Calculated properties

When Tl2UPu2Se6 (No. 12) is calculated with hybrid DFT (HSE06), the calculated band gap is 1.9 eV.

When Mg2AgGa3 (No. 69) is calculated with DFT (r2SCAN), the calculated band gap is 0.0 eV.

When Cd2Sn2SbP3 (C2) is calculated with GW (G0W0@r2SCAN), the calculated band gap is 0.8 eV.

When KGdBeS3 (No. 63) is calculated with DFT (r2SCAN), the calculated band gap is 3.0 eV.

We ran hybrid DFT (HSE06) on C28H30N4O2S2 (No. 2) and found that its calculated band gap is 1.5 eV.

We ran r2SCAN+U on CaSc2MoO6 (No. 1) and found that its calculated band gap is 1.8 eV.

When C3H9IN6O (No. 2) is calculated with hybrid DFT (HSE06), the calculated band gap is 4.7 eV.

When AgCNH2S2 (No. 122) is calculated with DFT (r2SCAN), the calculated band gap is 2.2 eV.

We ran hybrid DFT (HSE06) on Cs4Zn2PbGe (No. 38) and found that its calculated band gap is 0.7 eV.

When NaLa2SbO6 (No. 148) is calculated with hybrid DFT (HSE06), the calculated band gap is 5.8 eV.

When LaPt2Sb (Pnma) is calculated with hybrid DFT (HSE06), the calculated band gap is 0.0 eV.

We ran hybrid DFT (HSE06) on Sc2GeTe (No. 160) and found that its calculated band gap is 0.0 eV.

We ran hybrid DFT (HSE06) on K3LuCl6 (No. 148) and found that its calculated band gap is 6.7 eV.

When TbCoGa5 (No. 123) is calculated with DFT (r2SCAN) (remark: 4f levels left out), the calculated band gap is 0.0 eV.

We ran hybrid DFT (HSE06) on Rb3Ac2InO6 (No. 12) and found that its calculated band gap is 3.6 eV.

We ran hybrid DFT (HSE06) on Cs3BS3 (No. 14) and found that its calculated band gap is 3.5 eV.

When Mg30NiAlO32 (No. 123) is calculated with hybrid DFT (HSE06), the calculated band gap is 2.6 eV.

When C18H18Cl2N2O2 (No. 2) is calculated with hybrid DFT (HSE06), the calculated band gap is 3.8 eV.

We ran r2SCAN+U on Na4ZnFeO6 (No. 5) and found that its calculated band gap is 0.3 eV.

We ran hybrid DFT (HSE06) on Pd2IrO6 (No. 58) and found that its calculated band gap is 0.0 eV.

We ran r2SCAN+rVV10 on KScSiSe4 (P21/m) and found that its calculated band gap is 1.7 eV.

When CsAgPbF6 (P312) is calculated with DFT (r2SCAN), the calculated band gap is 1.7 eV.

When NaSnClF2 (No. 11) is calculated with hybrid DFT (HSE06), the calculated band gap is 4.5 eV.

When Tl3ThNp2Te6 (No. 12) is calculated with hybrid DFT (HSE06), the calculated band gap is 0.0 eV.